Simulation summary

formula & case & functional & remark & result \\
\hline
α-cristobalite SiO2(101) with 4.9 NH2 per nm² & band of the symmetric N-H stretch of weakly hydrogen-bonded NH2 bonded to Si (one mode per cell) at the reacting site before the step N-H* + SiMe3(NMe2) → N-SiMe3* + HNMe2, 1.6 nm² cell & DFT (PBEsol) & not checked against measurements; one of several forms of this termination; rough, from few k-points & in-plane infrared intensity I$_{x}$ + I$_{y}$ per cell 350 km/mol \\
Si(110), with one H on each top Si atom & band of the symmetric Mo-O stretch of O bonded to Mo (one mode per cell) at the reacting site after the step Si-H* + MoO2Cl2 → Si-MoO2Cl* + HCl, 1.3 nm² cell & rev-vdW-DF2 & not checked against measurements; the product may have lower forms & infrared intensity I$_{⊥}$ (per cell, field perpendicular to the surface plane) 13 km/mol \\
β-Si3N4(0001) with 6.0 NH2 and 6.0 NH per nm² & band of the rock of CH3 bonded to Si (the highest in wavenumber of 4 such; 2 modes per cell) at the reacting site after the step N-H* + SiMe3(NMe2) → N-SiMe2(NMe2)* + CH4, 1.5 nm² cell & DFT (PBEsol) & not checked against measurements; the product may have lower forms & infrared intensity I$_{⊥}$ (per cell, field perpendicular to the surface plane) 13 km/mol \\
hydroxylated α-Al2O3(0001), with 15.3 bridging OH per nm² & band of the Mo-O stretch of O bonded to Al and Mo (one mode per cell) at the reacting site before the step O-H* + O-MoF5* → (O)2MoF4* + HF (earlier: MoF6 binds at O-H and loses F as HF), 1.4 nm² cell & DFT (PBEsol) & not checked against measurements; rough, from few k-points & in-plane infrared intensity I$_{x}$ + I$_{y}$ per cell 20 km/mol \\
hydroxylated ($\bar{1}$11) surface of monoclinic HfO$_{2}$ with 2.3 terminal OH/nm² and 2.3 bridging OH/nm² & band of the Hf-Cl stretch of Cl bonded to Hf (one mode per cell) at the reacting site before the step (O)2HfCl2* + H2O → (O)2HfCl(OH)* + HCl (earlier: HfCl4 binds at O-H and loses Cl as HCl, then the grafted group loses Cl as HCl to another O-H), 1.3 nm² cell & DFT (PBEsol) & not checked against measurements & infrared intensity I$_{⊥}$ (per cell, field perpendicular to the surface plane) 4.6 km/mol \\
AlN(0001) slab with its topmost Al atoms present as 75% Al–OH and 25% Al–H$_{2}$O & band of the wag of OH2 bonded to Al (the lower in wavenumber of 2 such; one mode per cell), 1.0 nm² cell & DFT (PBEsol) & not checked against measurements; the slab has an unscreened polarization field & infrared intensity I$_{⊥}$ (per cell, field perpendicular to the surface plane) 38 km/mol \\
otherwise hydrogen-saturated 2×1 germanium (001) surface & band of the antisymmetric deformation of GeH3 bonded to Ge (2 modes per cell) at the reacting site before the step GeH3* → GeH* + H2(g) (at the two atoms of one dimer (Ge-GeH3 and Ge-H)), 2.6 nm² cell & rev-vdW-DF2 & not checked against measurements & infrared intensity I$_{⊥}$ (per cell, field perpendicular to the surface plane) 1.1 km/mol \\